Simulation summary

Ta4Au intermetallic (Fmmm)
functional: DFT-HSE06
ΔE_f: -0.1 eV per atom

Al3P2As (I-4m2), (001) in-plane biaxial strain of +1%
functional: DFT-PBEsol
lowest Γ-point phonon frequency excluding acoustic modes (imaginary reported as negative): 103.2 1/cm
average κ_L at 300 K: 42.59 W/m·K
lattice thermal conductivity perpendicular to the c axis at 300 K: 48.62 W/m·K
lattice thermal conductivity (κ_xx + κ_yy + κ_zz)/3 at 300 K with one isotope per element: 42.59 W/m·K